Simulation summary

| Compound | Case | Theory | Remark | Al-N bond distance (bond that forms during the reaction) [angstrom] | Mayer bond order of the new Al–N bond made by the reaction |
|---|---|---|---|---|---|
| intermediate of the gas-phase ligand exchange Cu(iPr-amd) + Al(N(CH3)2)3 → Cu(N(CH3)2) + Al(N(CH3)2)2(iPr-amd) | singlet, with both the old and the new bonds; iPr-amd: N,N'-diisopropylacetamidinate | ωB97X-D3(BJ) | - | 1.94 | 0.78 |
| product complex of the gas-phase ligand exchange Mo(N(CH3)2)4 + AlCl3 → Mo(N(CH3)2)3Cl + Al(N(CH3)2)Cl2 | singlet | ωB97X-V | spin-contaminated | 1.90 | 0.73 |